Calculated properties

formula, symmetry, method, reflectance dip wavelength [nm], R_min at the reflectivity dip [%]
bilayer manganite Sr2LaMn2O7, -, r2SCAN+U, 510, 10
Mo3SnN, "Pm-3m, #221", r²SCAN, 480, 55
Cu2PdSn, Pmmn, r²SCAN, 510, 37
Sc3AgAu2, P-3m1, r²SCAN, 510, 26
MgPd3, I4/mmm, r²SCAN, 700, 55
Sc2Mg2CuAu2Zn, "P-4m2, #115", r²SCAN, 440, 34
Zr2Ti5Co2Rh, "P4/mbm, #127", r²SCAN, 480, 53
TmCu4Al8, "I4/mmm, #139", r²SCAN, 650, 64
Sc3AgAl3Sn2, "P-62m, #189", r²SCAN, 420, 47
CsVSe3, C2221, r2SCAN+rVV10, 470, 23
PdCu4Zn4, "I4/mmm, #139", r²SCAN, 480, 45
CrFe2, "P-3m1, #164", r²SCAN, 610, 56